DFT results

* alpha-quartz silicon dioxide (P3₂21), boron-sulfur pair (B_Si–S_O), charge 0, spin 1/2, about C1 symmetry: PBEsol on HSE06 geometries total spin population on the B atoms 0.00 electrons, total spin population on the O atoms 0.18 electrons, total spin population on the S atoms 0.81 electrons, total spin population on the Si atoms 0.01 electrons
* tetragonal gallium aluminum antimonide (GaAlSb₂) (P-4m2), tin on the aluminum site (Sn_Al), an ordered alloy, with the pure elements as reservoirs: r2SCAN+rVV10 with HSE06 band edges (remark: not checked against measurements) formation energy (EF = Eg/2) 0.72 eV, most stable charge state with the Fermi level at midgap 1 e
* cubic PtAl₂ (platinum dialuminide) (Fm-3m), freestanding 3.15-nm-thick (100)-oriented thin film, 21 atomic layers, both faces Al-terminated: RPBE on rescaled r2SCAN geometries (remark: not checked against measurements) excess energy with respect to bulk at 0 K with metallic aluminum as the reference for surplus atoms 0.085 eV/atom, surface energy per nominal area at 0 K (excess atoms referenced to Al metal) 1.22 J/m^2
* sinoite (disilicon dinitride oxide), fluorine-fluorine pair (F_O–F_O), charge -1, spin 1/2, about Cs symmetry, nucleus: Si with 1 O at 1.64 Å and 3 N at 1.72 to 1.73 Å, 3.03 Å from the atom with the most spin, mean of 2 alike: DD-PBE0 on HSE06 geometries (remark: this charge is never the stable one) atomic spin population (Voronoi partitioning) 0.009 electrons
* uncovered (110) face of copper, band of the symmetric Cu-N stretch of N bonded to two C and two Cu (mixed with the motion of the slab's own bonds; one mode per cell) at the reacting site after the step SiMe3(NMe2) → SiMe3* + NMe2*, 1.1 nm² cell: rev-vdW-DF2 (remark: the product may have lower forms) bond length averaged over the stretching bonds 1.984 Å
* wurtzite aluminium nitride (P6₃mc), oxygen-titanium pair (O_N–Ti_Al), charge +1, spin 1/2, about Cs symmetry, nucleus: Al with 3 N at 1.85 to 1.88 Å and 1 O at 1.93 Å, 3.08 Å from the atom with the most spin: DD-PBE0 on HSE06 geometries aluminum-27 nuclear quadrupole coupling eQV_zz/h 15.1 MHz, atomic spin population (Voronoi partitioning) 0.003 electrons
* amorphous oxide of Ga and Zn in the atomic ratio 2:1, Zn atom (bonded to 3 O and 1 H; to 4 O without the defect; 1.90 Å from the defect) at interstitial H (charge -1; as H on metal; nearest metals Ga at 1.6 Å, Zn at 1.9 Å, Ga at 3.0 Å, Ga at 3.3 Å and Ga at 3.6 Å): LAK on r2SCAN geometries (remark: such values missed their lab check; a learned potential made the glass; usually not the lowest form at this charge; includes a lasting rearrangement of the glass) ⁶⁷Zn quadrupole coupling C_Q (eQV_zz/h) 35.5 MHz
* β-Si₃N₄(0001) with 6.0 NH₂/nm² and 6.0 NH/nm², band of the rock of NH2 bonded to Si (3 modes per cell) at the reacting site before the step N-H* + Ru(EtCp)(dmpd) → N-Ru(EtCp)* + Hdmpd (dmpd = 2,4-dimethylpentadienyl), 1.5 nm² cell: r2SCAN+rVV10 (remark: such values missed their lab check in r2SCAN+rVV10) intensity-weighted average harmonic wavenumber 876 1/cm, vibrational wavenumber in the harmonic approximation with hydrogen exchanged for deuterium 697 1/cm
* t-phase Hf₀.₇₅Zr₀.₂₅O₂ (space group P42/nmc) with 3.12 cation% Ge, stress-free, one quasi-random Hf23Zr8GeO64 cell: r2SCAN+rVV10 (remark: not checked against measurements) theoretical electronic band gap (counting any defect levels) 4.90 eV
* bare α-Al2O3(0001), Cl atom (in BCl2; bonded to B) of the adsorbed product of the step BCl3 → BCl2* + Cl*, coverage 0.73 per nm²: PBEsol ΔSCF on r2SCAN+rVV10 geometries (remark: not checked against measurements; the product may have lower forms) chemical shift ΔEb of the chlorine 2p3/2 binding energy relative to chlorine bonded to boron in BCl₃ vapour -0.15 eV
* hydroxylated monoclinic HfO2(-111), with 2.3 terminal OH and 2.3 bridging OH per nm², band of the antisymmetric Hf-O stretch of O bonded to two Hf and Ru (mixed with the antisymmetric Hf-O stretch of O bonded to three Hf and Ru; Ru-C stretch of CH bonded to two C and Ru; one mode per cell) at the reacting site after the step O-H* + RuCp2 → O-Ru(C5H5)* + CpH, 1.3 nm² cell: PBEsol (remark: not checked against measurements; the product may have lower forms; less sure, as it couples to atoms that were held) surface-normal component of the infrared intensity per cell 2.7 km/mol
* migration of the Cl atom from a deeper site toward the Si-terminated (10-12) surface of NbSi₂, 1.0 Cl atoms/nm², from its most stable site 2.15 to 4.3 Å deep to that up to 2.15 Å deep: rev-vdW-DF2 (remark: not checked against measurements; metastable, as a structure with a displaced host atom lies over 1 eV lower; the saddle leads to a state with a displaced host atom; not the effective barrier, as the route passes a lower minimum that would trap the atom) energy of the saddle point relative to the starting site, without zero-point energy 0.50 eV